We ran PBE0-D3(BJ)//ωB97X-D3(BJ) on dissociative ionization of gas-phase SiF<sub>3</sub>Cl by electron impact to give SiF<sub>3</sub>⁺ + Cl + 2e⁻ (remark: not checked against measurements) and found that its thermochemical threshold energy at 0 K is 14.15 eV. We ran ωB97M-V//ωB97X-D3(BJ) on gaseous Ru(CO)2(NH3) (name: amminedicarbonylruthenium) (remark: not checked against measurements; unsure, as CCSD(T) disagrees) and found that its adiabatic ionization energy is 6.38 eV. We ran DFT (PBEsol) on the Hf adatom on Si-terminated C49 HfSi2(021) (ideal cut) (remark: not checked against measurements; another, rearranged cut of this plane is lower; this ideal face wouldn't be stable in equilibrium) and found that its effective formation energy (against the bulk, stoichiometric crystal at 300 °C) is 1.90 eV. We ran hybrid DFT (HSE06) on a single vacancy paired with Li at an interstitial site in diamond cubic Si (charge +1, spin 1, about Cs symmetry, nucleus: Si with 4 Si at 2.36 to 2.37 Å, 3.68 Å from the atom with the most spin, mean of 2 alike) (remark: the isotropic part lacks core polarization) and found that its principal ²⁹Si hyperfine value (smallest in size) is -8.58 MHz, its principal ²⁹Si hyperfine value (middle in size) is -9.13 MHz and its principal ²⁹Si hyperfine value (largest in size) is -16.7 MHz. When the neutral hydrolysis of the Si–H bond of SiGe in aqueous media (cluster model: Si(GeH<sub>3</sub>)(SiH<sub>3</sub>)(OH)–H) (+3 explicit H2O, pure H2O, direct, no adduct) is calculated with ωB97M-V/C-PCM//B3LYP-D4 (remark: this method missed its lab check), the Gibbs energy barrier at 25 °C (largest rise from the reactants or any minimum reached first) is 119.4 kJ/mol and the log10 of the Eyring rate per bond in s⁻¹ (25 °C, in pure water) is -8.1. We ran DFT (r2SCAN) on the (11-22)[1-100] symmetric tilt grain boundary in AlB2-type TiB2 (remark: not checked against measurements) and found that its grain boundary energy is 2.345 J/m² and its excess volume per area is 0.23 Å. We ran HISS on an O dangling bond (backed by one Si) with F in place of the O near the interface of SiO2 on the polar faces of 4H-SiC (3.3 Å into the amorphous SiO2 from interface 1, the Si face, (0001), of 4H-SiC against SiO2) (remark: one site in one model; shallow levels aren't counted) and found that its stable charge across the gap of 4H-SiC is 0.00 e. When the aqueous cleavage of the Si-H bond of Si(OSiH3)3-H (a cluster model of silicon's native oxide) by HF with H3O⁺ (explicit solvation by 3 extra waters, 1 molar etchant in preassociated form, associative channel) is calculated with LC-ωPBE-D3(BJ)/SMD//B3LYP-D4 (remark: this method missed its lab check), the Gibbs energy of the reactant complex relative to the separated reactants (25 °C) is 42.4 kJ/mol, the Gibbs energy of the first transition state relative to the separated reactants (Si-F forms and 2 H transfers, 25 °C) is 77.3 kJ/mol, the Gibbs energy of the intermediate relative to the separated reactants (adduct, 25 °C) is 69.5 kJ/mol, the Gibbs energy of the second transition state relative to the separated reactants (Si-H breaks and H transfer, 25 °C) is 102.6 kJ/mol and the Gibbs energy of the product complex relative to the separated reactants (25 °C) is -67.0 kJ/mol. When a free-standing 0.72 nm thick (0001) film of TaN (P-6m2) (5 atomic layers, both faces Ta-terminated, 300 K, current along [1-100]) is calculated with PBEsol on rescaled r2SCAN geometries (remark: not checked against measurements; functionals differ widely on its moments), the ballistic conductance per width is 8.18 G₀/nm, the ballistic conductance per cross-sectional area is 0.883 ×10¹⁵ S/m², the ratio to the bulk's ballistic conductance per area is 19.0 and the ratio to the bulk's conductivity (at the same constant relaxation time) is 18.0. When the reaction [C4H10O3P]* + Ru(chd)(CO)3 → [C4H10O3P]Ru(chd)(CO)2* + CO (Ru(chd)(CO)3 = tricarbonyl(1,3-cyclohexadiene)ruthenium) at a full inhibitor layer of butylphosphonic acid (bound by BuPO3H2 + OH* → PC4H10O3* + H2O; 3.4 per nm²), less one molecule per cell, on OH-terminated amorphous SiO<sub>2</sub> (4.1 OH nm⁻²) (A = 1.45 nm², P = 10 Pa) is calculated with transition-state theory on rev-vdW-DF2//r2SCAN+rVV10 (remark: not checked against measurements; no saddle was found; one patch of a glass that a learned potential made; the products lie above the transition state; the slab has a lower form; with estimated vibrations), the log10 of the net rate per site in s⁻¹, ignoring competing reactions (150 °C) is -9.4, the log10 of the net rate per site in s⁻¹, ignoring competing reactions (250 °C) is -7.6 and the log10 of the net rate per site in s⁻¹, ignoring competing reactions (350 °C) is -6.4. When an isolated Be⁰–Fe⁰ atom pair (lowest state found, head-on (180° c.m. scattering), c.m. energies) is calculated with scalar-relativistic r2SCAN (remark: not checked against measurements), the distance of closest approach (at 1000 eV) is 0.2884 Å and the distance of closest approach (at 3000 eV) is 0.1729 Å. We ran PBE0-D3(BJ)//ωB97X-D3(BJ) on the reaction MoCl<sub>2</sub>(CO)(g) + e⁻ → MoCl<sub>2</sub>(g) + CO⁺(g) + 2e⁻ (remark: not checked against measurements; a ground state's spin is unsure) and found that its thermochemical threshold energy at 0 K is 15.19 eV. When the reaction TiCpNCl2* → TiCpNCl* + Cl* on N/Ti-terminated TiN(100) is calculated with RPBE//rev-vdW-DF2, the activation barrier from the adsorbed reactant is 0.82 eV. We ran PBEsol + Landauer transport on a twin boundary on the (22-41) plane of WC-type MoP (remark: the same calculation in r2SCAN missed its lab check on pure metals' clean boundaries) and found that its specific resistance is 3.29 fΩ m², its mean electron reflection probability is 67.6 % and its Landauer conductance per area is 0.2052 ×10¹⁵ S/m². We ran r2SCAN+rVV10 on the polar o-phase of Hf<sub>0.5</sub>Zr<sub>0.5</sub>O<sub>2</sub> (Pca2_1) with Si substituting 3.12% of the cations and 3.12% of the O sites left vacant without charge compensation (unstressed, disorder represented by a single Zr<sub>16</sub>Hf<sub>15</sub>SiO<sub>62</sub> quasirandom cell) and found that its density is 8.014 g/cm³ and its effective polar phonon frequency is 309 cm-1. When wz-ZnO:Li,Ga with 8.33% Li and 8.33% Ga as percentages of all cation sites (unstressed, one Zn<sub>40</sub>Li<sub>4</sub>Ga<sub>4</sub>O<sub>48</sub> SQS, +P to −P along the lowest unconstrained path located, 48 f.u. switched) is calculated with DFT (r2SCAN) (remark: not checked against measurements), the switching barrier is 48.8 meV per formula unit.